Calculated properties

We ran optB88-vdW on triclinic VCrRu10 intermetallic (P1, No. 1) (remark: doubtful: it includes the strain energy of another functional's geometry) and found that its E_mix (ref. CrRu5 and VRu5, both Cm) is -0.158 meV per atom.